DFT results

When titanium vanadium antimonide (TiVSb) (space group I4/mmm, No. 139) is calculated with DFT-PBE, the density ρ is 6.80 g/cm³, the cohesive energy Ec is 4.79 eV per atom and the Fermi-level density of states is 0.63 per eV per atom.
When thallium silver selenide (Tl₃AgSe₂) (space group P2₁/c, No. 14) is calculated with r2SCAN+rVV10, the density ρ is 8.88 g/cm³, the decomposition energy ΔEd (compound minus competing phases) is 30 meV atom⁻¹ and the cohesive energy Ec is 2.94 eV per atom.
We ran r2SCAN+rVV10 on lead sulfide (PbS) (space group R3, No. 146) and found that its density ρ is 6.79 g/cm³, its decomposition energy ΔEd (compound minus competing phases) is 169 meV atom⁻¹ and its cohesive energy Ec is 3.59 eV per atom. In experiments on PbS (Fm-3m), the cohesive energy is 574.2 kJ/mol (standard enthalpy of atomisation at 298 K). In experiments on PbS (cubic, Fm-3m), the density is 7.5 g/cm³.
When CoWO₄·H₂O (space group C2/m, No. 12) is calculated with r2SCAN+U, the density ρ is 5.37 g/cm³ and the decomposition energy ΔEd (compound minus competing phases) is 34 meV atom⁻¹.